Calculated properties

CdMg2Zn2SeTe4 (space group Cm)
functional: PET-OMat-S+D3(BJ) (machine-learned potential)
lowest optical-branch frequency at the BZ center (negative for an imaginary mode): 18.76 cm-1

C20F18 (space group C2)
functional: r²SCAN+D4
lowest optical-branch frequency at the BZ center (negative for an imaginary mode): 30.18 cm-1
direction-averaged optical dielectric constant: 2.532
mean long-wavelength refractive index: 1.591

Sb₂PBi (space group I-42d)
functional: PET-OMAD-S (machine-learned potential)
lowest optical-branch frequency at the BZ center (negative for an imaginary mode): -31.34 cm-1

Mg6TiS8 (space group Fm-3m)
functional: SevenNet-l3i5 (machine-learned potential)
lowest optical-branch frequency at the BZ center (negative for an imaginary mode): 73.64 cm-1

Mn₂CoPtNi₂ (space group P4mm)
functional: DFT (PBEsol)
lowest optical-branch frequency at the BZ center (negative for an imaginary mode): 106.3 cm-1

Li₃AgCl₄ (space group R3m)
functional: PET-MAD-S 1.6+D3(BJ) (machine-learned potential)
lowest optical-branch frequency at the BZ center (negative for an imaginary mode): 20.24 cm-1

CdBe3S3Te (space group R3m)
functional: DFT (PBEsol)
lowest optical-branch frequency at the BZ center (negative for an imaginary mode): 83.78 cm-1

Cr₇Sn (space group I4/mmm)
functional: SevenNet-0 (machine-learned potential)
remark: doubtful: it relaxed to a cell whose proportions differ from the given one's by over 8%
lowest optical-branch frequency at the BZ center (negative for an imaginary mode): 92.53 cm-1

IrCu₂Ni (space group I4/mmm)
functional: PET-OMat-S (machine-learned potential)
lowest optical-branch frequency at the BZ center (negative for an imaginary mode): 129.6 cm-1

ScMnF₅ (space group C2/c)
functional: DFT (PBEsol)
lowest optical-branch frequency at the BZ center (negative for an imaginary mode): 14.44 cm-1

W₂S₂TeSe (space group Imm2)
functional: PET-MAD-S 1.6 (machine-learned potential)
lowest optical-branch frequency at the BZ center (negative for an imaginary mode): 82.37 cm-1

CaAuF₅ (space group P-1)
functional: PBE0+SOC
lowest optical-branch frequency at the BZ center (negative for an imaginary mode): 55.91 cm-1

NiAs-type palladium monotelluride
functional: SevenNet-0 (machine-learned potential)
lowest optical-branch frequency at the BZ center (negative for an imaginary mode): 49.37 cm-1

V2Cu (space group Fmmm)
functional: SG4
lowest optical-branch frequency at the BZ center (negative for an imaginary mode): 122.7 cm-1

CoRu₇ (space group Fm-3m)
functional: DFT (PBEsol)
lowest optical-branch frequency at the BZ center (negative for an imaginary mode): 113.0 cm-1

MgZrCu (space group P4/nmm)
functional: PET-OMat-S (machine-learned potential)
lowest optical-branch frequency at the BZ center (negative for an imaginary mode): 91.42 cm-1

V2CTe (space group P63/mmc)
functional: PET-MAD-S 1.6 (machine-learned potential)
lowest optical-branch frequency at the BZ center (negative for an imaginary mode): 81.73 cm-1

Mn3FeCo2 (space group P4/mmm)
functional: MACE-MPA-0 (machine-learned potential)
lowest optical-branch frequency at the BZ center (negative for an imaginary mode): 138.5 cm-1

YGaSnSi (space group P4/mmm)
functional: DFT (PBEsol)
lowest optical-branch frequency at the BZ center (negative for an imaginary mode): 63.97 cm-1

Sr₂CuFeO₃Se (space group P4/nmm)
functional: PET-OMat-S (machine-learned potential)
lowest optical-branch frequency at the BZ center (negative for an imaginary mode): 42.37 cm-1

WIr₃Ni₄ (space group I4/mmm)
functional: MACE-MPA-0 (machine-learned potential)
lowest optical-branch frequency at the BZ center (negative for an imaginary mode): 84.01 cm-1

TaSSe, two-dimensional (2D) nanosheet, uniaxial strain εxx = +3%, x ∥ shortest lattice vector
functional: DFT (r2SCAN)
lowest optical-branch frequency at the BZ center (negative for an imaginary mode): 157.2 cm-1

Y₃Ga₂SiGe (space group Cm)
functional: hybrid DFT (HSE06)
lowest optical-branch frequency at the BZ center (negative for an imaginary mode): 73.33 cm-1

Mn₂IrCo₂PtAl₂ (space group P-4m2)
functional: SevenNet-0 (machine-learned potential)
lowest optical-branch frequency at the BZ center (negative for an imaginary mode): 53.22 cm-1